{"compound": "ordered Sb2Se1.5Te1.5(010) slab", "space_group": "Immm, #71", "system": "6.0 Å film", "method": "HSE", "remark": "doubtful", "density of states within about 0.2 eV of the Fermi level [states/eV per atom]": 0.591}
{"compound": "NbIr5Ga4(110) slab", "space_group": "P4/mmm, #123", "system": "4.2 Å film", "method": "GGA-PBEsol", "density of states within about 0.2 eV of the Fermi level [states/eV per atom]": 0.958}